Computed values

r2SCAN meta-GGA predicts that a (100)-oriented K$_{2}$MgGeSe$_{4}$ surface [I$\bar{4}$2m] (11.9 Å film) has a computed band gap of 2.49 eV. r2SCAN meta-GGA gives the titanium aluminum nitride TiAlN [I$\bar{4}$m2] a density of states within about 0.2 eV of the Fermi level of 0.601 states/eV per atom. HSE06 hybrid DFT gives the magnesium lead tin selenide MgPbSnSe$_{3}$ [P3m1] a computed smallest direct gap of 0.653 eV and a hole mass (harmonic mean over directions) of 0.184 m_e. MS1 gives the Cd$_{Ga}$ defect (site 3 of 4) in indium gallium phosphide InGa$_{2}$P$_{3}$ [P3m1] (1 in 12) a computed widest gap near the Fermi level of 1.202 eV and a computed gap between filled and empty levels of 0.000 eV. vdW-DF3-opt2 gives Sc$_{4}$SbP$_{2}$S [Cmmm] a volume of 19.6 Å³/atom. As measured, HfO2 (phase not stated) has an electron affinity of 2.5 eV. HSE06 hybrid DFT gives the (100) surface of HfO2 [Pmn21] (8.5 Å film) an electron affinity of 1.70 eV. MACE-MPA-0 (machine-learned potential) predicts that the (010) surface of Y2IrNi [Amm2] (11.6 Å film) has a surface energy of 1.27 J/m2. r2SCAN meta-GGA predicts that the (10$\bar{1}$0) surface plane of strontium platinum silicide SrPt$_{3}$Si$_{2}$ [P6$_{3}$/mmc] (10.9 Å film) has a surface energy of 1.53 J/m2. SG4 gives Co2NiCuAl4 [Pmm2] a density of states within about 0.4 eV of the Fermi level of 0.426 states/eV per atom. HSE06 hybrid DFT predicts that the Te$_{S}$ defect (next to 2 Sn and 1 Ti) in a sheet of TiSn$_{3}$S$_{2}$Se$_{6}$ (12.5% Te) has an ionization energy of 6.39 eV. HSE06 hybrid DFT predicts that a (010)-oriented Cs$_{2}$NH$_{5}$ surface [Cm] (10.9 Å film) has an electron affinity of 0.61 eV. DD-r²SCANH gives the Ca$_{Na}$ defect in sodium lithium rhodium hydride Na$_{2}$LiRhH$_{6}$ [P$\bar{3}$m1] (1 in 6) (remark: doubtful: the k-mesh, or the interpolation on it, may be too coarse) a computed widest gap near the Fermi level of 4.323 eV.